tetragonal Sb₂OTe₂ (P4/nmm) was studied in PBE+D3(BJ), where its cell volume per atom equals 26 Å³/atom.
Within r2SCAN meta-GGA, Pd6GeSi2 (P-62m) (+1.5% uniaxial strain along [11-20], other dimensions held) is found to have an average nearest-neighbor distance of 2.488 Å, a shortest Ge nearest-neighbour distance of 2.519 Å and a longest Ge–neighbour distance in the first coordination sphere of 2.630 Å.
hcp Mg (pressure: 8 GPa) was studied in SCAN (remark: doubtful), where its mean Fermi velocity ⟨vF⟩ equals 9.023 10⁵ m/s.
Ag (Fm-3m) (at 3 GPa) was studied in DFT (PBEsol), where its density of states N(E) averaged over approximately EF ± 0.2 eV equals 0.258 states/eV per atom, its mean Fermi velocity ⟨vF⟩ equals 14.33 10⁵ m/s and its m.p. equals 1357 K. In the lab, Ag (ccp, Fm-3m) at ambient pressure shows a melting point of 961.78 °C.
Within HSE06 hybrid DFT, Ag2MgGeS4 (Ama2) (remark: doubtful: it includes the strain energy of another functional's geometry) is found to have an energy relative to the I4̄ ordering of 16.88 meV/atom.
Within PET-OMat-S (machine-learned potential), tetragonal AlNaSi (P4/nmm) (remark: without LO-TO splitting) is found to have a highest Γ-point phonon frequency of 375 cm^-1.
Within PW91, MgCd3O4 (P3m1) (remark: doubtful: it includes the strain energy of another functional's geometry) is found to have a formation enthalpy of -1.5 eV atom⁻¹.
orthorhombic SnSiO₄ (Cmmm) ((001) plane strained biaxially by -3%) was studied in PET-OMat-S (machine-learned potential), where its cell volume per atom equals 10 Å³/atom.